Computed values

Q: What does SevenNet-0 (machine-learned potential) give for a substitutional Si impurity at the N site (next to 4 Sc and 2 Y) in orthorhombic Y2Sc3N5 [Immm, No. 71] (site fraction 1/15)?
A: The substitution energy is 5.6 eV.

Q: What does optB88-vdW give for a (010)-oriented monoclinic HfMoAs4 surface [Cm, No. 8] (8.4 Å thick film)?
A: The work function is 4.6 eV.